DFT results

Crystal; Space group; Case; Functional; Remark; Result
rhombohedral NbCu3Se3Te; R3m, No. 160; -; mBJ; -; "mh* (harmonic average over directions) 0.686 m0; median of the optical transition energies 4.016 eV"
Ni2CuSe6; C2/m; -; r2SCAN+rVV10; -; average DOS within approximately ±0.2 eV of the Fermi level 0.446 states/eV per atom
tetragonal MnLaNP; P4/nmm, No. 129; spins alternating (110) planes; HSE; -; magnetic moment per atom 0.00 μ_B/atom
orthorhombic PdTl2F3I; Amm2, No. 38; -; GGA-PBEsol; -; formation enthalpy -1.26 eV atom⁻¹
orthorhombic intermetallic Co2Pt2NiAl5; Amm2, No. 38; +2.4% uniaxial strain along [010]; HSE; doubtful; largest atomic spin magnetic moment 1.326 μB
magnesium chloride (MgCl2); -; two-dimensional structure, -0.5% biaxial strain in its plane; TASK; doubtful: the result may have an error that comes from the set-up or the analysis; theoretical bandgap energy 8.88 eV
orthorhombic C18Br6; Fdd2, No. 43; at 3 GPa; r2SCAN+D3(BJ)-ATM; -; theoretical direct gap Eg,dir 1.471 eV
hexagonal intermetallic Ti3Co2Al3; P-62m, No. 189; -; GGA-PBEsol; -; "C33 221.1 GPa; C44 85.29 GPa; Poisson's ratio (Voigt–Reuss–Hill average) 0.272; longitudinal sound velocity vl (polycrystalline) 7.141 km s⁻¹; transverse elastic wave velocity in the polycrystal 3.999 km s⁻¹; θD from the mean sound velocity 546.2 K"